HfNbNO3 (space group P21) by r2SCAN (remark: doubtful) => hole eff. mass (directional harmonic avg.) 1.569 m_0
YNbO4 (space group P21/c), +2.4% uniaxial strain along [001] by PBE (remark: doubtful: the differences between the cells may be largely numerical noise or rounding) => hole eff. mass (directional harmonic avg.) 5.896 m_0
HfZrSn2O8 (space group I-4, #82) by PBEsol (remark: doubtful) => hole eff. mass (directional harmonic avg.) 2.071 m_0
Ga5AlP4As2 (space group Cm, #8) by PBEsol => hole eff. mass (directional harmonic avg.) 0.192 m_0, modulus of rigidity (Hill average) 48.48 GPa, isotropic Young's modulus in the Voigt–Reuss–Hill (VRH) scheme 121.0 GPa, Poisson's ratio from the Hill-averaged bulk and shear moduli 0.248, calculated Vickers hardness (empirical relation) 7.321 GPa
BaPbOS (space group R3m), -2% uniaxial strain along [0001] by PBE (remark: doubtful) => hole eff. mass (directional harmonic avg.) 0.774 m_0
perovskite TlMnF3 by r2SCAN (remark: doubtful) => hole eff. mass (directional harmonic avg.) 3.763 m_0
CdZnGe4O10 (space group Amm2, #38), (001) plane strained biaxially by -0.8% by LDA (remark: doubtful) => hole eff. mass (directional harmonic avg.) 1.287 m_0
CuTaO3 (space group R-3c, #167) by PBE (remark: doubtful) => hole eff. mass (directional harmonic avg.) 2.325 m_0